DFT results

Calculations on rhombohedral magnesium carbodiimide (R-3m) (-0.5% isotropic strain within the (11-20) plane) with LDA yield a theoretical lowest direct bandgap of 4.302 eV.
With GGA-PBEsol, we obtain for orthorhombic Pb4GeSn3 (Cmm2) (+3.6% axial strain along [001] at fixed cross-section) a minimum optical phonon frequency ω_min at the Γ point (imaginary modes negative) of 11.96 1/cm.
With HSE12s, we obtain for Ni3FeAl4 (P4/mmm) a minimum optical phonon frequency ω_min at the Γ point (imaginary modes negative) of 125.5 1/cm.
Calculations on tetragonal Ag2CaSnS4 (I-42m) with GGA-PBEsol yield a stiffness matrix element C33 of 48.90 GPa, a stiffness matrix element C44 of 13.69 GPa and a Poisson's ratio νH in the Hill approximation of 0.426.
Calculations on rhombohedral AuCNS (R3m) with rev-vdW-DF2 yield a theoretical lowest direct bandgap of 1.497 eV.
With PET-MAD-S 1.6 (machine-learned potential), we obtain for ScB3As4 (P-4m2) a formation energy from the elements of -0.1 eV/atom.
Calculations on hexagonal Ni3AuSn2 (P6/mmm) with r²SCAN yield a formation energy from the elements of -0.1 eV/atom.
With r²SCAN, we obtain for La2Cr2O3S2 (I4/mmm) (remark: not the ground state) a formation energy from the elements of -2.5 eV/atom.
Calculations on tetragonal LaAgMg3In2 (P-4m2) with HSEsol yield a speed of sound (longitudinal, polycrystalline) of 4.340 km s⁻¹, a polycrystalline shear wave velocity of 2.585 km s⁻¹ and a ΘD (elastic) of 293.5 K.
With HSE, we obtain for cubic Rb2NaMgF6 (Fm-3m) (remark: without LO-TO splitting) a highest optical phonon frequency at Γ of 422 1/cm.
Calculations on rhombohedral Zr2Hf3Ir (R-3m) with MACE-MPA-0 (machine-learned potential) yield a formation energy from the elements of -0.4 eV/atom.
With PET-OMAD-S (machine-learned potential), we obtain for Nb2Co (I4/mcm) (+1.5% biaxial strain in the (110) plane) (remark: without LO-TO splitting) a highest optical phonon frequency at Γ of 264 1/cm.
With r²SCAN, we obtain for tetragonal GeZr3O8 (I-42m) (remark: without LO-TO splitting) a highest optical phonon frequency at Γ of 763 1/cm.
With r²SCAN, we obtain for RhIr4Al5 (P4/mmm) a formation energy from the elements of -1.1 eV/atom.
With SCAN0, we obtain for Sr2AlBiO6 (I4/m) a theoretical band gap of 3.6 eV.
With PET-OMat-S+D3(BJ) (machine-learned potential), we obtain for trigonal Ba3HfZrTiO9 (P3m1) (+1% isotropic strain within the (0001) plane) (remark: without LO-TO splitting) a highest optical phonon frequency at Γ of 759 1/cm.